crystal, space group, functional, modulus of rigidity (G) [GPa], Young modulus [GPa]
Y5BiTe5, C2/m, r2SCAN+rVV10, 33, 81
Nb2W5, R-3m, r2SCAN meta-GGA, 119, 313